First-principles data

r²SCAN+rVV10 with independent particles and HSE06's gap predicts that RbAuI3 (C2/m) (remark: on HSE06's gap) has a theoretical maximum solar cell efficiency for a film 30 nm thick of 17.9 % and a linear absorption coefficient at a wavelength of 589 nm of 35.65 per μm.
r²SCAN with independent particles and HSE06's gap gives Sn2Rh2Ti2Mg (No. 122) a theoretical maximum solar cell efficiency for a film 30 nm thick of 17.3 %.